Computed values

rMGGAC predicts that KHI2 in P63/mmc, #194 has a CBM effective mass of 1.34 m₀. optPBE-vdW predicts that LaFe2Ga2 in I4/mmm, #139 has an average DOS within approximately ±0.2 eV of the Fermi level of 0.695 states/eV per atom, a spin polarization near the Fermi level of -10.62 % and a largest local magnetic moment (spin contribution) of 1.997 Bohr magnetons. PET-OMat-S+D3(BJ) (machine-learned potential) predicts that MgBe2As2 in P-3m1, #164 has a mean atomic volume of 15.4 Å3/atom. HSE06 gives Ni2Al in Cmc21 a mean atomic volume of 11.7 Å3/atom. LAK gives In2Ga2NSb3 in P3m1, #156 (at the lattice parameters of In2Al2NSb3) an average DOS within approximately ±0.2 eV of the Fermi level of 0.133 states/eV per atom. PBEsol+D3(BJ) gives Ba2InBiO6 in Fm-3m (remark: doubtful: it includes the strain energy of another functional's geometry) an E_form of -2.07 eV/atom. LDA gives ordered Mg0.5Cd0.5CN2 in R-3m, #166 (1:1 superlattice) a CBM effective mass of 0.86 m₀. GW (G₀W₀@PBE) predicts that marshite (CuI) (at 1 GPa) has a computed direct gap Eg,dir of 2.207 eV. As measured, CuI (F-43m) at ambient pressure has a band gap of 2.95 eV (298 K). HSE06 gives HfIr2Si2 in I4/mmm, #139 a B0 of 239 GPa. PET-MAD-S 1.6+D3(BJ) (machine-learned potential) gives In6AsP3Sb2 in P1 a mean atomic volume of 28.5 Å3/atom. r2SCAN predicts that LiN3 in R-3m has a CBM effective mass of 1.56 m₀. r2SCAN gives ordered Sn0.5Si0.125Ge0.375 in Pmm2, #25 a minimum optical phonon frequency ω_min at the Γ point (imaginary modes negative) of 34.75 cm^-1.